Simulation summary

DFT (r2SCAN) gives the Zr_Hf-Ta_Hf complex in monoclinic hafnia in P2_1/c, No. 14 (charge +1) (remark: such values missed their lab check) an initial-state O 1s binding-energy shift from the perfect crystal (one atom 0.9 Å from the defect's centre) of 0.52 eV, an initial-state O 1s binding-energy shift from the perfect crystal (one atom 2.2 Å from the defect's centre, the lower in value of 2 sorts there) of 0.21 eV, an initial-state O 1s binding-energy shift from the perfect crystal (one atom 2.2 Å from the defect's centre, the higher in value of 2 sorts there) of 0.63 eV, an initial-state O 1s binding-energy shift from the perfect crystal (one atom 2.4 Å from the defect's centre) of 0.21 eV, an initial-state O 1s binding-energy shift from the perfect crystal (one atom 2.7 Å from the defect's centre) of 0.20 eV and an initial-state O 1s binding-energy shift from the perfect crystal (one atom 2.8 Å from the defect's centre) of 0.29 eV.

DFT (r2SCAN) predicts that the Hf_Zr-Hf_Zr complex in monoclinic zirconium dioxide in P2_1/c, No. 14 (charge 0) (remark: such values missed their lab check) has an initial-state O 1s binding-energy shift from the perfect crystal (mean over 2 atoms 1.3 Å from the defect's centre) of -0.03 eV, an initial-state O 1s binding-energy shift from the perfect crystal (mean over 2 atoms 2.8 Å from the defect's centre) of -0.02 eV, an initial-state O 1s binding-energy shift from the perfect crystal (mean over 2 atoms 2.9 Å from the defect's centre) of -0.01 eV, an initial-state O 1s binding-energy shift from the perfect crystal (mean over 2 atoms 3.1 Å from the defect's centre) of 0.02 eV, an initial-state O 1s binding-energy shift from the perfect crystal (mean over 2 atoms 3.3 Å from the defect's centre) of -0.04 eV and an initial-state O 1s binding-energy shift from the perfect crystal (mean over 2 atoms 3.9 Å from the defect's centre) of -0.02 eV.